With DFT-r2SCAN, we obtain for a neutral Ta vacancy defect (Va_Ta) in VTaCSi (P-3m1, No. 164) (32-atom cell, from the pure elements) an E_f of 2.78 eV.